Calculated properties

[ωB97M-V//r2SCAN+rVV10 with a CCSD(T) cluster correction] F-covered amorphous SiO2 (4.1 F atoms/nm²), etch step (*O)2SiF2 + Cl2(g) → (*O)SiClF2 + *OCl (Cl2 breaking the Si-O back bond), at a site where one Si atom starts bonded to F at 1.56, F at 1.58, O at 1.60, O at 1.61 Å, 1.45 nm² cell (remark: r2SCAN+rVV10 missed its lab check on barriers; a lower path may exist; one patch of a glass that a learned potential made; one site of one small amorphous model; the surface is metastable, as it has a lower form): activation barrier (from the adsorbed state) = 3.52 eV, transition-state energy (relative to the separated reactants) = 3.15 eV, reverse barrier = 1.68 eV, overall barrier (largest rise from any state to a later one) = 3.52 eV
[DFT (r2SCAN)] zirconium trialuminide (I4/mmm, No. 139), D023 structure, in shear on (001) along [010], other stresses relaxed: lowest phonon frequency (over a small supercell's wavevectors without the translations, negative if imaginary, at 23.4% shear strain) = 1.86 THz
[DFT (r2SCAN)] zinc-blende InP (F-43m), Be on In's site next to N on P's site, charge +2, Cs symmetry, atom: the defect's Be, with 1 N and 2 P as neighbours: on-site force constant (stiffest axis, with all other atoms held) = 22.5 eV/Å², on-site force constant (middle axis, with all other atoms held) = 8.96 eV/Å², on-site force constant (softest axis, with all other atoms held) = 3.82 eV/Å²
[G0W0@ωB97X-D3(BJ)//ωB97X-D3(BJ)] gaseous Zr(CH2Ph)Cl3, name: (benzyl)trichlorozirconium (remark: not checked against measurements): binding energy of occupied level 19 (counted from the highest, with levels of like energy grouped) = 19.6 eV, binding energy of occupied level 20 (counted from the highest, with levels of like energy grouped) = 20.4 eV, binding energy of occupied level 21 (counted from the highest, with levels of like energy grouped) = 21.9 eV, binding energy of occupied level 22 (counted from the highest, with levels of like energy grouped) = 23.6 eV, binding energy of occupied level 23 (counted from the highest, with levels of like energy grouped) = 24.1 eV, binding energy of occupied level 24 (counted from the highest, with levels of like energy grouped) = 24.3 eV
[rev-vdW-DF2//r2SCAN+rVV10] β-Si3N4(10-10) with surface group densities of 4.5 nm⁻² for NH2 and 4.5 nm⁻² for NH, etch step (*N)3Si(NH2) + HF(g) + HF(g) → (*N)3SiF + HF(g) + NH3(g) (HF replacing NH2, with a second HF as the proton's relay), 1.32 nm² cell (remark: not checked against measurements): reaction energy (from the separated reactants to the separated products) = -1.04 eV, reaction energy (from the separated reactants to the adsorbed products, before desorption) = -1.80 eV, desorption energy of both gaseous products = 0.77 eV
[HISS] As dangling-bond defect (two As–Ga back bonds, one As–In) after Cl addition, in the interfacial region of Al2O3 on In0.5Ga0.5As(110), 0.6 Å into the In0.5Ga0.5As from interface 1, the upper (110) face of In0.5Ga0.5As against Al2O3 (remark: one site in one model; the defect moves or rebonds away from this site; the site was built around H, so may be tight; a lower structure may be missing; the passivant doesn't stay bonded at the defect; its depth differs with its charge; not checked against measurements): passivation reaction energy (negative if exothermic) exchanging atoms with Cl2 molecules (Fermi level at mid-gap of In0.5Ga0.5As) = -1.06 eV, passivation reaction energy (negative if exothermic) from HCl, releasing 1/2 H2 (Fermi level at mid-gap of In0.5Ga0.5As) = -0.04 eV
[ωB97M-V/SMD//B3LYP-D4] second intermediate in the aqueous oxidation of the Si-Si bond of SiF3-SiH3 (a cluster model of silicon) by H2O2 with NH3, 3 further explicit waters, etchant at 1 mol/L, its parts already together, multistep oxidation; at this point: adduct: Si-Si Wiberg bond order (bond to the leaving group) = 0.86, intrinsic atomic orbital charge on the central Si = 1.65 e, intrinsic atomic orbital charge on the leaving Si = 0.27 e, Si-O Wiberg bond order (new bond) = 0.56
[LAK on r2SCAN geometries] a-GaZnO (Ga:Zn = 1:2), Zn atom (bonded to 5 O at 1.98 to 2.25 Å), defect-free, quenched sample 6 (remark: such values missed their lab check; a learned potential made the glass): quadrupole coupling C_Q of ⁶⁷Zn = 11.4 MHz
[binary-encounter-Bethe (BEB) theory on Hartree-Fock orbitals with an ωB97M-V threshold] gaseous BMe3(NHMe2), name: (dimethylamine)trimethylboron (remark: not checked against measurements): electron-impact ionization rate coefficient (Maxwellian electrons, kT = 2 eV) = 4.6e-16 m³/s, electron-impact ionization rate coefficient (Maxwellian electrons, kT = 3 eV) = 3.7e-15 m³/s, electron-impact ionization rate coefficient (Maxwellian electrons, kT = 5 eV) = 2.4e-14 m³/s, electron-impact ionization rate coefficient (Maxwellian electrons, kT = 10 eV) = 1.3e-13 m³/s
[DFT (r2SCAN)] baddeleyite-type hafnium oxide, pair made of interstitial H and a La atom occupying a Hf lattice site (H_i–La_Hf), charge +1, C1 symmetry, atom: the defect's H, with 1 O, 1 Hf and 1 La as neighbours: single-atom (Einstein) wavenumber (stiffest axis, with all other atoms held) = 3401 cm-1, single-atom (Einstein) wavenumber (middle axis, with all other atoms held) = 836 cm-1, single-atom (Einstein) wavenumber (softest axis, with all other atoms held) = 705 cm-1
[r2SCAN-D4//ωB97X-D3(BJ)] intermediate formed when InF3 undergoes gas-phase ligand exchange with SnCl4 to yield InClF2 and SnCl3F, singlet, with both the old and the new bonds (remark: not checked against measurements): enthalpy at 298 K relative to the separated reactants = -97.2 kJ/mol
[DFT (r2SCAN)] amorphous Ga2O3 (a-Ga2O3), O atom (neighbours Ga at 1.77 Å (which has 4 O), Ga at 1.83 Å (4 O), Ga at 2.19 Å (6 O); 3.29 Å from the defect) at an O vacancy holding one H (charge +1; as H on metal; the missing O was bonded to 3 Ga; nearest metals Ga at 1.7 Å, Ga at 1.9 Å, Ga at 2.8 Å, Ga at 2.9 Å and Ga at 3.2 Å) (remark: not checked against measurements; a learned potential made the glass; without the cell's charged background, about 0.2 eV higher per unit of positive charge; with the core hole its sign may differ): initial-state O 1s binding-energy shift (relative to its element's mean in the defect-free film) = 0.21 eV, initial-state O 1s binding-energy shift (relative to the same atom without the defect) = 0.41 eV